First-principles data

compound, case, functional, remark, transition level above valence band of bixbyite In2O3 (+2/+1) [eV]
O interstitial near the amorphous Al2O3/bixbyite In2O3(001) interface, "0.0 Å into the amorphous Al2O3 from interface 2, bonded to 1 Al + 1 In + 1 O at charge +2, bonded to 4 In at charge -2", HISS, one site in one model; a metastable level in HSE06; not converged with the cell's size; the same calculation in HSE06 missed its lab check, 2.27